First-principles data

## Mg2N4SiTi (Pmn21, no. 31)
DFT-r2SCAN results
specific heat capacity at constant volume cV (T = 298 K): 0.722 J g⁻¹ K⁻¹

## InO6V2 (P-1, no. 2)
r2SCAN+U results
specific heat capacity at constant volume cV (T = 298 K): 0.529 J g⁻¹ K⁻¹

## tin monosulfide (SnS) (P212121, no. 19)
r2SCAN+rVV10 results
specific heat capacity at constant volume cV (T = 298 K): 0.313 J g⁻¹ K⁻¹

## S3SbTl3 (R3m, no. 160)
r2SCAN+rVV10 results
specific heat capacity at constant volume cV (T = 298 K): 0.202 J g⁻¹ K⁻¹